* free-standing (-101) slab of monoclinic (P21/c) HfO2 with 8 cation layers, with 1 H2O taken up on each face per 35 Å² cell: r2SCAN on r2SCAN+rVV10 geometries (remark: not checked against measurements; sensitive to the arrangement of H) absolute electrostatic potential energy difference between the vacuum regions on either side of the slab 0.01 eV
* free-standing (-111) slab of monoclinic (P21/c) ZrO2 with 2 cation layers, with 4 H2O taken up on each face per 44 Å² cell: PBEsol on r2SCAN+rVV10 geometries (remark: not checked against measurements; some molecules are loosely bound and turn easily; sensitive to the arrangement of H) absolute electrostatic potential energy difference between the vacuum regions on either side of the slab 0.00 eV
* free-standing (110) slab of polar orthorhombic (Pca21) Hf0.5Zr0.5O2 with 8 cation layers, polar axis c, Hf and Zr in alternate planes, with 1 H2O taken up on each face per 37 Å² cell: r2SCAN+rVV10 (remark: not checked against measurements; sensitive to the arrangement of H) absolute electrostatic potential energy difference between the vacuum regions on either side of the slab 0.01 eV, ionisation potential shift relative to the clean slab (measured from the bulk valence band maximum, averaged over the two faces) 0.27 eV